r2SCAN meta-GGA run on FeCo5Pd (R3m), (11-20) surface, 3.8 Å film (remark: doubtful: it includes the strain energy of another functional's geometry) finished: surface energy = 2.21 J/m2
HSE06 hybrid DFT run on Ba2Ag2NiO2Se2 (I4/mmm, no. 139), Sb_Se, 1 out of 8 finished: density of states within about 0.4 eV of the Fermi level = 0.092 states/eV per atom, spin polarisation near the Fermi level = -0.55 %, largest spin moment on one atom = 1.719 μB
DFT (PBEsol) run on BaZnSn2 (Cmcm, no. 63) finished: formation energy = -0.52 eV/atom
HISS run on Pt3Sn2 (Pnma, no. 62) finished: calculated band gap = 0.00 eV